Calculated properties

r²SCAN gives extra O atom at an interstitial site near the amorphous Al₂O₃/amorphous SiO₂ interface (0.3 Å into the amorphous SiO2 from interface 2, bonded to 1 Al + 1 O + 1 Si at charge 0, bonded to 3 Al at charge -2) (remark: one site in one model; shallow levels aren't counted; its depth differs with its charge) a q(E_F = E_VBM), a-Al₂O₃ of 0.00 e and a defect charge state with the Fermi level at the conduction band edge of amorphous Al₂O₃ of -2 e.
harmonic transition-state theory on RPBE//rev-vdW-DF2 predicts that the reaction Ir(C2H4)2(Cp)* + O* → Ir(C2H4)2* + cyclo[CH(O)CHCHCHCH]* on Ir(100) (remark: the path may rise further; a lower minimum lies just before the saddle; only an estimate, as no saddle converged) has a lg(k_f/s⁻¹) at 200 °C, site-normalised, unit coverages of 8.5, a lg(k_f/s⁻¹) at 300 °C, site-normalised, unit coverages of 9.1 and a lg(k_f/s⁻¹) at 400 °C, site-normalised, unit coverages of 9.5.
r²SCAN predicts that a Ga atom (bonded to 4 O; 3.37 Å from the defect) at an O vacancy holding one H (charge -1; as H on metal; the missing O was bonded to 3 Ga; nearest metals Ga at 1.6 Å, Ga at 1.9 Å, Ga at 2.1 Å, Ga at 3.2 Å and Ga at 3.4 Å) in am-Ga₂O₃ (remark: not checked against measurements; a learned potential made the glass; metals trap two of the electrons; without the cell's charged background, about 0.2 eV higher per unit of positive charge; with the core hole its sign may differ) has a Ga 1s BE shift (initial state only) vs. mean Ga BE of the defect-free film of -0.22 eV and an initial-state contribution to the Ga 1s binding energy shift, referenced to the same atom with no defect present of 0.00 eV.
HSE06 on r²SCAN geometries gives a Zn atom (bonded to 5 O at 1.94 to 2.32 Å) in a-InZnO (In:Zn = 1:2) (pristine, quenched model 5) (remark: such values missed their lab check; a learned potential made the glass) a ⁶⁷Zn quadrupole coupling constant (C_Q) of 27.5 MHz.